surface-bound SiH2Cl on IrSi (011) in the b < a < c axis setting, Si-terminated / rev-vdW-DF2 / shortest bond from adsorbate Si to surface Ir: 2.31 Å / shortest bond from adsorbate H to surface Ir: 1.77 Å / shortest bond from adsorbate Cl to surface Si: 2.51 Å / longest Si-H bond length within the adsorbate: 1.72 Å / Si-Cl bond length within the adsorbate: 2.22 Å
a-SiO2 slab with 4.1 surface OH per nm², reaction O-H* + MoCl5 → O-MoCl4* + HCl at a full inhibitor layer of (3-aminopropyl)triethoxysilane (bound by APTES + H* → SiC7H18NO2* + C2H6O; 1.4 per nm²), less one molecule per cell,, 1.45 nm² cell / r2SCAN+rVV10 (remark: not checked against measurements; one patch of a glass that a learned potential made; the separated products may be too high; the slab has a lower form) / reaction energy (from the separated reactants to the separated products): -0.43 eV
AlN (aluminium nitride) [P63mc], ordered substitutional alloy with Be occupying 1/8 of the Al sites, wurtzite structure, neutral Al7BeN8 cell of symmetry P3m1, in tension along [0001], other stresses relaxed / PBEsol (remark: not checked against measurements; earlier instabilities weren't tested) / change in the ideal tensile strength from the pure host's: -22.3 %
the gas-phase reaction ScCl3(SMe2) → ScCl3 + Me2S / a collision-limit estimate on CCSD(T)//PBE0-D3(BJ) (remark: not checked against measurements) / log10 of an upper bound on the high-pressure rate constant in s⁻¹ (200 °C): 2.9 / log10 of an upper bound on the high-pressure rate constant in s⁻¹ (300 °C): 5.5 / log10 of an upper bound on the high-pressure rate constant in s⁻¹ (400 °C): 7.3
monoclinic hafnium dioxide [P21/c], oxygen vacancy, on the O site with 3 Hf neighbours at a mean 2.08 Å, net spin 0 μB at charge +2 and 1 μB at charge +1 / r2SCAN (remark: such values missed their lab check) / relaxation energy (charge +2, from the geometry of charge +1): 1.19 eV / Huang Rhys factor (charge +2, from the geometry of charge +1): 41 / effective phonon energy (charge +2, along the +2/+1 configuration coordinate): 24 meV / relaxation energy (charge +1, from the geometry of charge +2): 1.18 eV / Huang Rhys factor (charge +1, from the geometry of charge +2): 40 / effective phonon energy (charge +1, along the +2/+1 configuration coordinate): 25 meV
a-Al2O3 slab with 7.2 surface OH per nm², reaction O-H* + HfCl4 → O-HfCl3* + HCl, 1.11 nm² cell / optB88-vdW//r2SCAN+rVV10 (remark: not checked against measurements; one patch of a glass that a learned potential made; other bonds change too; the slab has a lower form) / reaction energy (from the separated reactants to the adsorbed products): -1.53 eV / reaction energy (from the separated reactants to the separated products): -1.25 eV / desorption energy of the gaseous product: 0.28 eV
β-Ga2O3 [C2/m], Co on Ga's site, charge +1, spin 1/2, on the Ga site with 6 O at a mean 2.00 Å, about Cs symmetry, nucleus: O with 1 Co at 1.87 Å and 2 Ga at 1.87 to 1.99 Å, 1.87 Å from the atom with the most spin, mean of 2 alike / HSE06 / principal ¹⁷O hyperfine value (smallest in size): -5.46 MHz / principal ¹⁷O hyperfine value (middle in size): 16.9 MHz / principal ¹⁷O hyperfine value (largest in size): -19.9 MHz / core-polarization part of the isotropic ¹⁷O hyperfine coupling: -3.19 MHz
Ru-for-Al substitution at the CSL interface of RuAl(110) and 3C-SiC(111) (Si-terminated), one antisite atom per 1.64 nm², matched at 13:20 surface cells, rotated by 16.1°, SiC strained by 0.8% and -1.3% / RPBE (remark: not checked against measurements; an idealized interface, with no sites tried inside the SiC) / segregation energy from a substitutional site in bulk RuAl (negative if bound) (most stable site): -0.73 eV